Calculated properties

CsGdCdSe3 (space group Cmcm), geometry optimized at the r²SCAN+rVV10 level by CAM-B3LYP => calculated minimum direct band gap 5.70 eV; vs experimental value: band gap = 2.54 eV (single crystal, (001) face)
rutile MgF2 (space group P42/mnm) by vdW-DF-cx => calculated minimum direct band gap 7.09 eV; vs experimental value: band gap = 12.2 eV